baddeleyite-type hafnium(IV) oxide, interstitial C atom (C_{i}), N↑ − N↓ equivalent to 1 μB at q = -3 and 0 μB at q = -4, higher-lying local minimum at q = -4 by HSE06 hybrid DFT (remark: one charge is never the lowest (negative U); the same atoms are lower as another defect; such values missed their lab check) → reorganisation energy λ for q = -3, starting at the q = -4 equilibrium geometry 1.56 eV, Huang–Rhys S of the final charge state -3 after a vertical transition at the geometry of charge state -4 80, effective phonon energy at charge -3, -3/-4 configuration coordinate 17 meV, reorganisation energy λ for q = -4, starting at the q = -3 equilibrium geometry 1.32 eV, Huang–Rhys S of the final charge state -4 after a vertical transition at the geometry of charge state -3 70, effective phonon energy at charge -4, -3/-4 configuration coordinate 15 meV